Simulation summary

Calculations on a parallel bilayer of GaSe sliding from AbbA BccB to AbbA CaaC stacking (under a vertical pressure of 4 GPa, sites lettered from the bottom, anions in capitals) with optB86b-vdW (remark: not checked against measurements; sensitive to the choice of valence shells) yield a sliding energy barrier of 49.75 meV per unit cell, an E_barrier/A for interlayer sliding of 4.035 meV Å⁻² and a theoretical shear strength for interlayer slip of 925 MPa.
With rev-vdW-DF2, we obtain for a 180°-twisted (antiparallel) HfS2 bilayer whose stacking slides from AbC AcB to AbC BaC (under a normal load of 4 GPa, stacking sequence read from the bottom, uppercase = anion) (remark: not checked against measurements; this method probably binds layers somewhat too strongly) a sliding energy barrier of 33.19 meV per unit cell and an E_barrier/A for interlayer sliding of 2.929 meV Å⁻².